formula; system; functional; result
pristine TiN(100) after an uptake of 8.4 O atoms nm⁻²; recoil ejection of N from the surface, 0.71 nm² slab at 0 K, N launched at 10.14 eV along the outward normal from 2.26 Å below the top atom, 3 bonds to substrate Ti, single run; r²SCAN molecular dynamics; "normal translational energy E_n of N at time 93.38 fs 0.17 eV; normal translational energy E_n of N at time 118.64 fs 0.44 eV; normal translational energy E_n of N at time 138.29 fs 0.53 eV; normal translational energy E_n of N at time 157.94 fs 0.53 eV"
AlN(0001), with OH on three in four of the top Al atoms and H2O on the rest; recoil ejection of N from the surface, kick along the outward normal to the N atom, which has 4 N-Al bonds to the surface and lies 2.87 Å below the highest atom, 1.00 nm² cell at 0 K, one trajectory after a recoil of 16.32 eV; r²SCAN molecular dynamics; "normal translational energy E_n of N at time 41.99 fs 1.92 eV; normal translational energy E_n of N at time 52.49 fs 1.69 eV; normal translational energy E_n of N at time 62.86 fs 1.57 eV; normal translational energy E_n of N at time 74.76 fs 1.49 eV; normal translational energy E_n of N at time 85.64 fs 1.46 eV"
GaN(0001), with three F for every four top Ga atoms; recoil ejection of N from the surface, kick along the outward normal to the N atom, which has 4 N-Ga bonds to the surface and lies 2.34 Å below the highest atom, 1.05 nm² cell at 0 K, one trajectory after a recoil of 11.44 eV; r²SCAN molecular dynamics; "normal translational energy E_n of N at time 56.39 fs 0.76 eV; normal translational energy E_n of N at time 71.01 fs 0.65 eV"